Computed values

Mo4GeC2P (space group P-6m2, No. 187); r2SCAN (remark: doubtful: two programs disagree under PBEsol); optical constant k at λ = 589 nm 3.589
Cu2CoI4 (space group Fmm2, No. 42); PBEsol (remark: doubtful: two programs disagree under PBEsol); optical constant k at λ = 589 nm 0.547
In4Al2Sb3As3 (space group P-4m2, No. 115), -2.4% biaxial strain in the (001) plane; r2SCAN (remark: doubtful); optical constant k at λ = 589 nm 0.658
WGe2 (tungsten digermanide) (space group Pnma, No. 62); PBEsol (remark: doubtful: two programs disagree under PBEsol); optical constant k at λ = 589 nm 1.283
V4GaPb (space group P4/mmm); r2SCAN (remark: doubtful: two programs disagree under PBEsol); optical constant k at λ = 589 nm 2.789
W3CrO12 (space group I4mm), on the lattice of W3MoO12; PBEsol (remark: doubtful); optical constant k at λ = 589 nm 1.504
TiSe5 (space group Cmcm, No. 63), -1.2% biaxial strain in the (010) plane; mBEEF (remark: doubtful); optical constant k at λ = 589 nm 2.679
W5Mo7 (space group P2/m), +2% biaxial strain in the (001) plane; PBEsol (remark: doubtful: two programs disagree under PBEsol); optical constant k at λ = 589 nm 3.777; optical constant k at λ = 193 nm 3.236
Ag4C4N4Te3S (space group Pm, No. 6), +4.5% biaxial strain in the (001) plane; TASK (remark: doubtful); optical constant k at λ = 589 nm 0.000
Xe (xenon) (space group Fm-3m, No. 225); DD-r2SCANH; optical constant k at λ = 589 nm 0.000
InGa3PSb3 (space group Amm2, No. 38); PBE0 (remark: doubtful); optical constant k at λ = 589 nm 0.258
GaSb3S3Te3 (space group Pm), -1.5% uniaxial strain along [010]; rev-vdW-DF2 (remark: doubtful); optical constant k at λ = 589 nm 3.790
B7N2P5 (space group I-4m2, No. 119); HSE06 (remark: doubtful); optical constant k at λ = 589 nm 0.044
InB3AsSb3 (space group Amm2, No. 38); HSE06 (remark: doubtful); optical constant k at λ = 589 nm 0.270
In3PAsSb (space group Pm, No. 6); r2SCAN (remark: doubtful); optical constant k at λ = 589 nm 1.065
LaSn2TaO6 (space group Fm-3m, No. 225); PBEsol (remark: doubtful); optical constant k at λ = 589 nm 0.213